DFT results

## In2Ga3P3S3 (Pmm2)
r2SCAN results
strongest infrared line: 319 cm-1
strongest infrared line's intensity: 676 km/mol
total infrared intensity: 3613 km/mol
highest polar longitudinal frequency: 395 cm-1

## Ba$_{3}$MgIr$_{2}$O$_{9}$ (P$\bar{3}$m1), T = 600 K
r2SCAN results
remark: metallic, and in good metals electrons carry most of the heat; the lattice part leaves out scattering by electrons, so may be too high
lattice thermal conductivity: 3.1 W/(m K)
isotopically pure lattice thermal conductivity: 3.1 W/(m K)
lattice thermal conductivity in 100 nm grains: 2.5 W/(m K)
lattice thermal diffusivity: 1.0 mm²/s
isochoric heat capacity: 2.98 MJ/(m³ K)
heat capacity weighted anharmonic linewidth percent of frequency: 5.1

## Mg(NH$_{3}$)$_{2}$Br$_{2}$ (Pnma)
r²SCAN and r²SCAN+rVV10 results
electronic permittivity: 2.81
ionic permittivity: 2.61
refractive index: 1.68
birefringence: 0.024
reflectance below the gap: 0.064
electronic polarisability: 12.3 Å³ per formula unit

## cubic SrF$_{2}$, holes in the valence band
r²SCAN + spin-orbit coupling results
Seebeck coefficient at 600 K (doping 1e+18 per cm³): 938 μV/K
Seebeck coefficient at 600 K (doping 1e+19 per cm³): 739 μV/K
Seebeck coefficient at 600 K (doping 1e+20 per cm³): 541 μV/K
Seebeck coefficient at 600 K (doping 1e+21 per cm³): 344 μV/K